DFT results

Q: What does diffusion Monte Carlo on cohesion (with LDA's fixed nodes) give for SiO2 (space group #152)?
A: The DMC cohesive energy is 6.49 eV/atom.
As measured, it has a cohesive energy of 1851 kJ/mol (quartz, 0 K).

Q: What does r2SCAN give for ErFeZn2 (space group #2) (remark: 4f moments left out; the magnetic order is undecided)?
A: The total magnetic moment per atom is 0.7 Bohr magnetons per atom.

Q: What does r²SCAN+rVV10 give for Al4As2Se3 (space group #9)?
A: The heat of formation is -0.8 eV/atom.

Q: What does r2SCAN give for Ti2ReAl (space group Cmcm)?
A: The shear elastic modulus is 100 GPa and the modulus of elasticity in tension is 254 GPa.